Crystal  Symmetry  System  Functional  Result
TaNbW$_{2}$  P2/m, #10  -  GGA-PBEsol  lattice constant a 2.786 Å; lattice constant b 4.521 Å; lattice constant c 5.306 Å
Ga$_{5}$AlAs$_{6}$  P3m1, #156  Si dopant on a Ga site (site 3 of 5), 1 out of 20  GGA-PBEsol  lattice constant a 4.033 Å; lattice constant c 19.69 Å; mean distance from the doped site to its 4 nearest neighbours 2.415 Å; change in volume per atom 0.421 %
K$_{2}$BiSbTe$_{4}$  C2/m, #12  -  GGA-PBEsol  lattice constant a 16.57 Å; lattice constant b 4.468 Å; lattice constant c 7.725 Å; density 5.402 g/cm³; mean distance to the nearest neighbour 3.185 Å; β of the conventional cell 98.87 °
ScVSe2Te2  P-6m2  -  PBE+D3(BJ)  lattice constant a 3.432 Å; lattice constant c 13.61 Å